DFT results

RPBE predicts that hcp Zn in P6_3/mmc has an electronic DOS in a window of about ±0.4 eV centered on the Fermi energy of 0.259 states/eV per atom.
DFT-PBEsol gives a (010) slab of Nb6AsP5 in Imm2 (10.0 Å thin film) a vacuum work function of 4.7 eV.
DFT-r2SCAN gives a (10-10) slab of MoVN2 in P-3m1 (4.8 Å thin film) an electronic DOS in a window of about ±0.2 eV centered on the Fermi energy of 0.503 states/eV per atom.
DFT-PBEsol predicts that a (100) slab of CoF2 in P4_2/mnm (11.5 Å thin film) has a vacuum work function of 5.7 eV.